First-principles data

Ga₄Pd₂Y₃ (C2/m); r²SCAN; R at λ = 450 nm: 40 %; R at λ = 550 nm: 52 %; R at λ = 633 nm: 60 %; R at λ = 650 nm: 59 %
In2CrCl4 (I4/mmm); r²SCAN+U+rVV10; R at λ = 450 nm: 15 %; R at λ = 550 nm: 15 %; R at λ = 633 nm: 12 %; R at λ = 650 nm: 12 %
Ru₆TiSi₅ (Cmmm); r²SCAN; R at λ = 450 nm: 49 %; R at λ = 550 nm: 44 %; R at λ = 633 nm: 43 %; R at λ = 650 nm: 43 %
PdRh₅Fe₂ (I4/mmm); r²SCAN; R at λ = 450 nm: 73 %; R at λ = 550 nm: 75 %; R at λ = 633 nm: 74 %; R at λ = 650 nm: 73 %
Pt₂Nb₃Ti₄ (P3̄m1); r²SCAN; R at λ = 450 nm: 63 %; R at λ = 550 nm: 67 %; R at λ = 633 nm: 70 %; R at λ = 650 nm: 70 %
CaAu2Al3 (C2/m); r²SCAN; R at λ = 450 nm: 46 %; R at λ = 550 nm: 53 %; R at λ = 633 nm: 64 %; R at λ = 650 nm: 65 %
NiAs-type chromium monotelluride; r²SCAN; R at λ = 450 nm: 22 %; R at λ = 550 nm: 19 %; R at λ = 633 nm: 23 %; R at λ = 650 nm: 26 %
Ga₆LaCa₂ (P6/mmm); r²SCAN; R at λ = 450 nm: 43 %; R at λ = 550 nm: 44 %; R at λ = 633 nm: 48 %; R at λ = 650 nm: 47 %
Sc2Mg6Zr (P6/mmm); r²SCAN; R at λ = 450 nm: 54 %; R at λ = 550 nm: 66 %; R at λ = 633 nm: 66 %; R at λ = 650 nm: 67 %
GdIr2Si2 (P4/nmm); r²SCAN; R at λ = 450 nm: 44 %; R at λ = 550 nm: 45 %; R at λ = 633 nm: 53 %; R at λ = 650 nm: 54 %
Pt₅PdMg₄ (Pmmm); r²SCAN; R at λ = 450 nm: 56 %; R at λ = 550 nm: 61 %; R at λ = 633 nm: 61 %; R at λ = 650 nm: 61 %
CuCa₂As₂ (C2/m); r²SCAN; R at λ = 450 nm: 43 %; R at λ = 550 nm: 41 %; R at λ = 633 nm: 40 %; R at λ = 650 nm: 40 %
PdHf₄C₂ (Cmcm); r²SCAN; R at λ = 450 nm: 39 %; R at λ = 550 nm: 43 %; R at λ = 633 nm: 49 %; R at λ = 650 nm: 51 %
SnRb₃Sb₃ (Cm); r²SCAN+rVV10; R at λ = 450 nm: 36 %; R at λ = 550 nm: 35 %; R at λ = 633 nm: 33 %; R at λ = 650 nm: 32 %
Bi₁₀Se₃ (R3̄m); r²SCAN+rVV10; R at λ = 450 nm: 69 %; R at λ = 550 nm: 65 %; R at λ = 633 nm: 60 %; R at λ = 650 nm: 60 %
Ga₂ZnCu₄Ti (P4/mmm); r²SCAN; R at λ = 450 nm: 55 %; R at λ = 550 nm: 58 %; R at λ = 633 nm: 58 %; R at λ = 650 nm: 58 %
Al₂AgBa₂ (C2/c); r²SCAN; R at λ = 450 nm: 48 %; R at λ = 550 nm: 52 %; R at λ = 633 nm: 51 %; R at λ = 650 nm: 52 %
Y2Pt5Cu2Zn (P4/mbm); r²SCAN; R at λ = 450 nm: 56 %; R at λ = 550 nm: 60 %; R at λ = 633 nm: 61 %; R at λ = 650 nm: 61 %
Ir₂Mg₃Sr₂ (C2/m); r²SCAN; R at λ = 450 nm: 49 %; R at λ = 550 nm: 53 %; R at λ = 633 nm: 56 %; R at λ = 650 nm: 56 %
Al₂Ca₂BaGe₂ (Immm); r²SCAN; R at λ = 450 nm: 42 %; R at λ = 550 nm: 41 %; R at λ = 633 nm: 39 %; R at λ = 650 nm: 39 %
SnPtNi₂ (P4/mmm); r²SCAN; R at λ = 450 nm: 52 %; R at λ = 550 nm: 66 %; R at λ = 633 nm: 68 %; R at λ = 650 nm: 68 %
Y2Au3Al4Si (P-4m2); r²SCAN; R at λ = 450 nm: 52 %; R at λ = 550 nm: 52 %; R at λ = 633 nm: 51 %; R at λ = 650 nm: 51 %
CuPdBa₂Sb₂ (P6̄m2); r²SCAN+rVV10; R at λ = 450 nm: 28 %; R at λ = 550 nm: 39 %; R at λ = 633 nm: 39 %; R at λ = 650 nm: 39 %
Fe2Co5Ni (I4/mmm); r²SCAN; R at λ = 450 nm: 55 %; R at λ = 550 nm: 62 %; R at λ = 633 nm: 64 %; R at λ = 650 nm: 64 %